- SrRuPb2O6 (R-3): DFT (PBEsol) vt (polycrystal) 2.043 km s⁻¹, θD from elastic constants 279.8 K
- In2Ga2BNP4 (Cm): PET-OMAD-S (machine-learned potential) vt (polycrystal) 3.114 km s⁻¹, θD from elastic constants 394.6 K
- ordered Ta1.5Nb2.5Pt (Amm2): PET-MAD-S 1.6 (machine-learned potential) vt (polycrystal) 2.008 km s⁻¹, θD from elastic constants 259.0 K
- Ca2GeO4 (Ama2): DFT (PBEsol) vt (polycrystal) 2.908 km s⁻¹, θD from elastic constants 411.2 K
- HgCdZn2S4 (P-42m): PET-OMat-S (machine-learned potential) vt (polycrystal) 2.173 km s⁻¹, θD from elastic constants 254.1 K
- Au2Fe3MnC2 (Pm): PET-OMat-S (machine-learned potential) vt (polycrystal) 2.358 km s⁻¹, θD from elastic constants 347.2 K
- Rh6Al2HfSc3 (Immm): SevenNet-l3i5 (machine-learned potential) vt (polycrystal) 1.811 km s⁻¹, θD from elastic constants 243.2 K
- PtPd2Rh3O6 (C2/m): MACE-MPA-0 (machine-learned potential) vt (polycrystal) 2.060 km s⁻¹, θD from elastic constants 297.4 K
- Ga4InAgS4Se4 (P-42m): DFT (PBEsol) vt (polycrystal) 1.967 km s⁻¹, θD from elastic constants 228.7 K
- Cu2Y2Mg2AsP3 (Cm): MACE-MPA-0 (machine-learned potential) vt (polycrystal) 2.900 km s⁻¹, θD from elastic constants 355.6 K
- Rb2Ra2S2O (Cm): PET-MAD-S 1.6 (machine-learned potential) vt (polycrystal) 1.661 km s⁻¹, θD from elastic constants 163.1 K
- Pt3NiTa6 (Amm2): PET-OMat-S (machine-learned potential) vt (polycrystal) 1.997 km s⁻¹, θD from elastic constants 261.1 K